Ba1 S4 Y2 (space group Pnma) by r2SCAN+rVV10 → crystallographic density Dx 4.13 g/cm³, energy relative to competing phases -78 meV/atom, cohesive energy per atom 5.83 eV per atom [experimental value: density 4.1 g/cm³ (CaFe2O4 type, pycnometry)]